Formula & Symmetry & Theory & Remark & Result \\
\hline
rutile vanadium(IV) oxide & - & r²SCAN & - & elastic stiffness c13 154.2 GPa; elastic stiffness c33 486.4 GPa; elastic stiffness c44 131.4 GPa; largest local magnetic moment (spin contribution) 1.118 μB; ν_VRH 0.286 \\
Ba2ZrO2Se2 & I4/mmm & r²SCAN & - & elastic stiffness c13 22.80 GPa; elastic stiffness c33 95.19 GPa; elastic stiffness c44 26.51 GPa; ν_VRH 0.246; longitudinal sound velocity vl (polycrystalline) 4.645 km s⁻¹; shear sound speed (polycrystalline) 2.696 km s⁻¹ \\
ScSrS₂ & R3̄m & r²SCAN & - & elastic stiffness c13 51.10 GPa; elastic stiffness c33 136.3 GPa; elastic stiffness c44 65.68 GPa; ν_VRH 0.226; longitudinal sound velocity vl (polycrystalline) 6.176 km s⁻¹; shear sound speed (polycrystalline) 3.675 km s⁻¹ \\
MgNiGa & I4mm & PBEsol & - & elastic stiffness c13 65.33 GPa; elastic stiffness c33 106.4 GPa; elastic stiffness c44 76.05 GPa; ν_VRH 0.277; longitudinal sound velocity vl (polycrystalline) 5.053 km s⁻¹; shear sound speed (polycrystalline) 2.806 km s⁻¹ \\
Fe₄CuV₅ & P4/mmm & r²SCAN & doubtful: it relaxed to a cell whose proportions differ from the given one's by over 8% & elastic stiffness c13 70.10 GPa; elastic stiffness c33 196.2 GPa; elastic stiffness c44 101.4 GPa; largest local magnetic moment (spin contribution) 2.570 μB; M_orb for the most magnetic atomic species 0.042 μB; ν_VRH 0.194 \\
GaCo₂PtSc₄ & R3̄m & r²SCAN & - & elastic stiffness c13 55.40 GPa; elastic stiffness c33 214.3 GPa; elastic stiffness c44 59.18 GPa; largest local magnetic moment (spin contribution) 1.565 μB; ν_VRH 0.252; longitudinal sound velocity vl (polycrystalline) 5.308 km s⁻¹ \\
BaB₂HfO₆ & R3̄ & PBEsol & - & elastic stiffness c13 70.41 GPa; elastic stiffness c33 88.45 GPa; elastic stiffness c44 23.97 GPa; ν_VRH 0.317; longitudinal sound velocity vl (polycrystalline) 5.256 km s⁻¹; shear sound speed (polycrystalline) 2.721 km s⁻¹ \\
kesterite-type CZGeS & - & r²SCAN & - & elastic stiffness c13 67.93 GPa; elastic stiffness c33 114.8 GPa; elastic stiffness c44 51.76 GPa; ν_VRH 0.303; longitudinal sound velocity vl (polycrystalline) 5.496 km s⁻¹; shear sound speed (polycrystalline) 2.923 km s⁻¹ \\